First-principles data

Within PET-OMat-S (machine-learned potential), Al6As5Sb [P-4m2] is found to have a G_VRH of 37.24 GPa, a Young's modulus E in the Hill approximation of 93.53 GPa, an elastic constant C11 of 120.8 GPa, an elastic constant C12 of 24.48 GPa, an elastic constant C13 of 46.51 GPa and an elastic constant C33 of 97.62 GPa.
Within GGA-PBEsol, CsAsSTe [R3m] is found to have a G_VRH of 18.76 GPa, a Young's modulus E in the Hill approximation of 48.12 GPa, an elastic constant C11 of 59.87 GPa, an elastic constant C12 of 23.80 GPa and an elastic constant C13 of 22.76 GPa.